DFT results

Ru (P63/mmc), free-standing 0.7 nm thick (10-10) film, 6 atomic layers, both faces Ru-terminated and cut 0.78 Å above the next layer, with 8.7 N atoms/nm² adsorbed in an ordered layer on the top face by RPBE on rescaled r2SCAN geometries (remark: functionals differ widely on its moments) => density of states at the Fermi energy per conductor atom 1.20 states/(eV atom)
nickel monoaluminide (NiAl) (Pm-3m), unsupported Ø 1.07 nm nanowire with [111] axial orientation, made, 38-atom Al19Ni19 repeat unit by PBEsol on rescaled r2SCAN geometries => density of states at the Fermi level 0.396 states/(eV atom)
dimolybdenum nitride (Mo2N) (I4_1/amd), random vacancies on the Mo sublattice, concentration 9% on the molybdenum sublattice, 6.2 per 100 sites overall by r2SCAN on PBEsol geometries (remark: the perfect host distorts too; even the perfect host changes shape in PBEsol, so it may not keep this structure) => density of states at the Fermi level 0.45 states/(eV atom)
AlCu (C2/m), random distribution of Al on the Cu sublattice, concentration 24% on the copper sublattice, 12.0 per 100 sites overall by DFT (PBEsol) => density of states at the Fermi level 0.29 states/(eV atom)
Ti5Si3 (P63/mcm), randomly placed Si atoms on Ti sites, 6.2 per 100 lattice sites, or 10% of the Ti sites by r2SCAN on PBEsol geometries => density of states at the Fermi level 0.62 states/(eV atom)
rhodium aluminide (RhAl) (Pm-3m), random distribution of Ru on the Rh sublattice, concentration 6% on the rhodium sublattice, 2.8 per 100 sites overall by LDA on PBEsol geometries => density of states at the Fermi level 0.20 states/(eV atom)
molybdenum phosphide (MoP) (P-6m2), freestanding (0001) thin film (t = 3.02 nm), atomic layers: 19, termination: P on both faces by PBEsol + non-self-consistent spin-orbit coupling on rescaled r2SCAN geometries => density of states at the Fermi level 0.464 states/(eV atom)
gold (Au) (Fm-3m), unsupported Ø 1.52 nm nanowire with [110] axial orientation, made, 30 atoms per unit cell by RPBE on rescaled r2SCAN geometries => density of states at the Fermi level 0.329 states/(eV atom)
nickel monosilicide (NiSi) (Pnma), unsupported Ø 0.77 nm nanowire with [100] axial orientation, made, 20-atom Ni10Si10 repeat unit by RPBE on rescaled r2SCAN geometries (remark: partly reconstructed from the ideal cut) => density of states at the Fermi level 0.589 states/(eV atom)
tantalum nitride (TaN) (P-6m2), unsupported Ø 0.57 nm nanowire with [10-10] axial orientation, made, 12-atom Ta6N6 repeat unit by PBEsol on rescaled r2SCAN geometries (remark: run without spin, though it may be magnetic) => electronic DOS per atom at the Fermi energy (smearing applied, Fermi energy in the bandgap) 0.0262 states/(eV atom)
cobalt (Co) (Fm-3m), freestanding (111) thin film (t = 1 nm), 5 monolayers by r2SCAN on rescaled PBEsol geometries (remark: a lower magnetic state may have been missed) => density of states at the Fermi level 0.669 states/(eV atom)
nickel disilicide (NiSi2) (Fm-3m), random distribution of Ge on the Si sublattice, concentration 18% on the silicon sublattice, 12.1 per 100 sites overall by DFT (PBEsol) => density of states at the Fermi level 0.32 states/(eV atom)
AlMo3 (Pm-3n), anti-site disordering, long-range order parameter S = 0.00, with 1 fully ordered and 0 fully disordered by r2SCAN on PBEsol geometries => density of states at the Fermi level 0.64 states/(eV atom), E − E_perfect per atom 0.273 eV atom⁻¹
iridium (Ir) (Fm-3m), freestanding (111) thin film (t = 3.11 nm), 14 monolayers by PBEsol on rescaled r2SCAN geometries => density of states at the Fermi level 0.985 states/(eV atom)
niobium (Nb) (Im-3m), unsupported Ø 1.52 nm nanowire with [100] axial orientation, made, 33 atoms per unit cell by r2SCAN meta-GGA (remark: magnetic here, unlike the bulk, perhaps spuriously; functionals differ widely on its moments; its moments gain little, and may vanish with more k-points) => density of states at the Fermi level 1.19 states/(eV atom)
ruthenium monosilicide (RuSi) (Pm-3m), random vacancies on the Si sublattice, concentration 24% on the silicon sublattice, 11.8 per 100 sites overall by r2SCAN on PBEsol geometries => density of states at the Fermi level 0.64 states/(eV atom)
molybdenum disilicide (MoSi2) (I4/mmm), freestanding (001) thin film (t = 1.95 nm), 15-atomic-layer slab, Si-terminated on both sides, unrelaxed spacing of 1.29 Å to the subsurface Mo layer by PBEsol on rescaled r2SCAN geometries => density of states at the Fermi level 0.150 states/(eV atom)
zirconium nitride (ZrN) (Fm-3m), random vacancies on the Zr sublattice, concentration 24% on the zirconium sublattice, 12.0 per 100 sites overall by LDA on PBEsol geometries => density of states at the Fermi level 0.085 states/(eV atom)
trimolybdenum silicide (Mo3Si) (Pm-3n), unsupported Ø 0.42 nm nanowire with [111] axial orientation, made, 8-atom Mo6Si2 repeat unit by r2SCAN meta-GGA (remark: partly reconstructed from the ideal cut) => electronic DOS per atom at the Fermi energy (smearing applied, Fermi energy in the bandgap) 0.000 states/(eV atom)
copper dialuminide (CuAl2) (I4/mcm), freestanding (110) thin film (t = 1.84 nm), 17-layer slab, Al-terminated on both sides, outermost Al–Al interlayer spacing 1.35 Å before relaxation, ordered O adlayer on the top surface at 4.9 atoms/nm² by RPBE on rescaled r2SCAN geometries => density of states at the Fermi energy per conductor atom 0.354 states/(eV atom)
scandium trialuminide (Al3Sc) (Pm-3m), unsupported Ø 0.47 nm nanowire with [110] axial orientation, made, 6-atom Al4Sc2 repeat unit by RPBE on rescaled r2SCAN geometries => density of states at the Fermi level 0.866 states/(eV atom)
Ta (Im-3m), free-standing 0.65 nm diameter [100] nanowire, 6 atoms per repeat by RPBE on rescaled r2SCAN geometries => density of states at the Fermi level 1.48 states/(eV atom)
amorphous Ta36Al24N40, melt-quenched by LDA on PBEsol geometries (remark: a learned potential made the glass) => density of states at the Fermi level 0.33 states/(eV atom)
platinum silicide (PtSi) (Pnma), unsupported Ø 0.74 nm nanowire with [100] axial orientation, made, 16-atom Pt8Si8 repeat unit by r2SCAN meta-GGA (remark: partly reconstructed from the ideal cut) => electronic DOS per atom at the Fermi energy (smearing applied, Fermi energy in the bandgap) 0.116 states/(eV atom)